When Rb₂CsKAg₄S₄ (C2/m) is calculated with HISS, the volume is 27.4 Å³ per atom. When ZnSc₂Zr (P4/mmm) is calculated with PBEsol, the phonon-limited resistivity at 300 K is 67.8 μΩ cm. We ran optB88-vdW on Cu₅Si (P6̄2m) (-3% uniaxial strain parallel to [112̄0]) and found that its volume is 12.0 Å³ per atom. When MgScTiCSn (Pmmm) (+2.25% uniaxial strain parallel to [010]) is calculated with PBEsol, the density of states within about 0.2 eV of the Fermi level is 0.600 states/eV per atom, the energy relative to the unstrained cell is 4.596 meV/atom and the uniaxial stress, positive in tension is 3.802 GPa. When HfGeO4 (I41/a) (+1.2% biaxial strain in the (001) plane) is calculated with PBEsol, the energy relative to the unstrained cell is 4.379 meV/atom and the mean in-plane stress, positive in tension is 5.603 GPa. We ran LDA on KBiSTe (R3m) and found that its lowest optical phonon at the zone centre (negative if imaginary) is 76.08 cm⁻¹. We ran GW (G₀W₀@HSE06) on 1T-PtS₂ (under 1.5 GPa pressure) and found that its calculated smallest direct gap is 1.589 eV. We ran PBEsol on BaVBiO₆ (P312) and found that its volume is 15.5 Å³ per atom.